ωB97M-V/SMD//B3LYP-D4 run on first transition state in the aqueous oxidation of the Si-Si bond of Si(OH)-Si at a corner of a ten-atom cage cut from silicon and capped with H, as on a (111) face (a cluster model of silicon) by HO2⁻, 3 further explicit waters, etchant at 1 mol/L, multistep oxidation; at this point: Si-O forms finished: Si-Si WBO (bond to leaving group) = 0.85, IAO net charge q(Si) of the central atom = 0.62 e, IAO atomic charge on the departing Si atom = 0.11 e, WBI(Si–O, forming) = 0.15